Simulation summary

Formula  Space group  System  Functional  Remark  Result
Pt2Si  I4/mmm  pure shear stress on the (011) plane in the [100] direction  r²SCAN  -  separation of the platinum–silicon neighbours most extended by the load when sheared to 7.9% strain 2.558 Å; separation of the platinum–silicon neighbours most extended by the load when sheared to 8.3% strain 2.562 Å
F-bearing amorphous SiO2, rearranged  -  one impact of a neutral 5 eV O atom, normal incidence at 0 K, aimed 0.1 Å off the highest Si, the path missing an F 0.8 Å above the top by 0.89 Å and an Si 0.4 Å below the top by 0.10 Å  r2SCAN molecular dynamics  not checked against measurements; one trajectory, not a mean; a learned potential made the glass  relaxed O depth below the highest host atom (negative above), for the O that stays -0.4 Å; number of ruptured slab bonds left unhealed between the remaining atoms after relaxation 1; new-bond count of the slab between retained atoms, after relaxing 0.00
O vacancy near the interface of monoclinic-phase HfO2(001) on an amorphous SiO2 layer  -  2.6 Å into the monoclinic HfO2 from interface 2, total charge +1, reaction: H in the O vacancy → the vacancy + H on a nearby anion  r²SCAN  one path at one site in one model; only H's modes are counted; not checked against measurements  zero-point energy of the transition state minus that of the reactant state, with hydrogen 0.024 eV; ZPE(TS) − ZPE(initial state), D isotope 0.017 eV; ZPVE correction to the reverse reaction barrier with H -0.095 eV; zero-point correction to the reverse barrier with deuterium -0.067 eV; zero-point energy correction to the reaction energy, with hydrogen 0.119 eV; zero-point energy correction to the reaction energy, with deuterium 0.084 eV
amorphous indium-gallium oxide (1:2 In:Ga)  -  Ga atom (bonded to 5 O; 3.69 Å from the defect) at interstitial H (charge +1; as a hydroxyl; nearest metals Ga at 2.5 Å, Ga at 2.7 Å, Ga at 2.7 Å, In at 2.7 Å and Ga at 3.3 Å)  HSE06 on r2SCAN geometries  such values missed their lab check; a learned potential made the glass  C_Q (e²qQ/h) of ⁷¹Ga -23.8 MHz
amorphous In-Ga oxide (In:Ga = 1:1)  -  In atom (bonded to 6 O; 2.80 Å from the defect) at an O vacancy with one H 3.2 Å away (charge -1; as H on metal; the missing O was bonded to 3 In and 1 Ga; the metals nearest to the vacant site are Ga at 1.7 Å, In at 1.8 Å, In at 2.5 Å, Ga at 3.6 Å and Ga at 3.7 Å)  r²SCAN  not checked against measurements; a learned potential made the glass; metals trap two of the electrons, and in HSE06 such forms are almost never as stable as charge +1; without the cell's charged background, about 0.2 eV higher per unit of positive charge; with the core hole its sign may differ  initial-state In 1s core-level binding energy shift relative to the In average in the defect-free film -0.02 eV; In 1s BE shift (initial state only, same atom, defective minus pristine) 0.19 eV
amorphous InGaZnO_x (In/Ga/Zn molar ratio 5/1/6)  -  O atom (bonded to 1 In and 3 Zn; 2.92 Å from the defect) at an O vacancy with one H 2.6 Å away (charge -1; as H on metal; the missing O was bonded to 2 In and 2 Zn; the metals nearest to the vacant site are In at 1.6 Å, In at 1.9 Å, Zn at 2.6 Å, Zn at 2.7 Å and Zn at 2.9 Å)  r²SCAN  such values missed their lab check; a learned potential made the glass; it may ionize in a larger cell; metals trap two of the electrons, and in HSE06 such forms are almost never as stable as charge +1  ¹⁷O quadrupole coupling C_Q (eQV_zz/h) -1.83 MHz; EFG asymmetry parameter η 0.86
reaction Ni(CO)* → Ni* + CO* on Si-terminated NiSi2(111) precovered with 15.6 Ni per nm²  -  supercell area of 1.15 nm²  harmonic transition-state theory on rev-vdW-DF2  this method missed its lab check on clean surfaces' barriers  base-10 logarithm of the forward reaction rate constant in s⁻¹ at 200 °C 2.6; base-10 logarithm of the forward reaction rate constant in s⁻¹ at 300 °C 4.2; base-10 logarithm of the forward reaction rate constant in s⁻¹ at 400 °C 5.4; 300 °C reverse rate constant per site at unit coverages, log10(k/s⁻¹) 6.7
Ge  -  P_Ge-Sb_Ge associate, lowest-energy configuration for each charge state  r²SCAN  -  lowest eigenvalue of the elastic dipole tensor in charge state 0 (positive for lattice expansion) 1.5 eV; P_2 (q = 0), elastic dipole tensor eigenvalue with P_1 ≤ P_2 ≤ P_3 (positive for expansion) 1.5 eV; largest principal value of the elastic dipole tensor in charge state 0 (positive for lattice expansion) 9.9 eV
amorphous indium-zinc oxide (5:1 In:Zn)  -  In atom (bonded to 5 O; 3.55 Å from the defect) at an O vacancy (charge +2; the missing O was bonded to 1 In and 2 Zn; nearest metals Zn at 2.0 Å, Zn at 2.1 Å, In at 2.3 Å, Zn at 3.2 Å and In at 3.6 Å)  HSE06 on r2SCAN geometries  such values missed their lab check, which had only other elements; a learned potential made the glass  quadrupole coupling constant C_Q of ¹¹⁵In -240 MHz
monoclinic HfO2  P2_1/c  Sn_Hf-Ta_Hf associate, μ_tot(q = 0) = 1 μB, μ_tot(q = -1) = 0 μB  HSE06 + one-dimensional multiphonon theory  one charge is never the lowest (negative U); such values missed their lab check badly, and real capture can be far faster  electron capture cross-section σ_n at room temperature via direct multiphonon emission, defect charge q = 0 before capture 2.8e-15 cm²; electron capture cross-section σ_n at 150 K via direct multiphonon emission, defect charge q = 0 before capture 2.2e-15 cm²; electron capture cross-section σ_n at 450 K via direct multiphonon emission, defect charge q = 0 before capture 4.1e-15 cm²; direct multiphonon rate coefficient for electron capture at room temperature into the defect with initial charge q = 0 2.7e-08 cm³/s; E_σ for electron capture near 300 K, initial charge state q = 0 0.02 eV
amorphous Ga2O3  -  O atom (bonded to 3 Ga; 3.63 Å from the defect) at interstitial H (charge -1; as a hydroxyl; nearest metals Ga at 2.4 Å, Ga at 2.6 Å, Ga at 2.8 Å, Ga at 2.8 Å and Ga at 2.9 Å)  r²SCAN  such values missed their lab check; a learned potential made the glass; metals trap two of the electrons  ¹⁷O quadrupole coupling C_Q (eQV_zz/h) 5.62 MHz; EFG asymmetry parameter η 0.83
OH/Si(111) (1 ML, atop)  -  Hf atom (bonded to 4 Cl, and to 2 O of the surface) of intact adsorbed HfCl4, areal coverage of 0.87 per square nanometer  r2SCAN ΔSCF on r2SCAN+rVV10 geometries  its lab check passed, but had no case like this; an idealized termination; its calibration, in a metal, may not carry over; less sure, as electrons probably drifted into a level that the hole pulls down; less sure for a transition metal in a compound  Hf 4f7/2 binding energy (referenced to the vacuum level of the adsorbate-free surface, calibrated to one measured line) 21.86 eV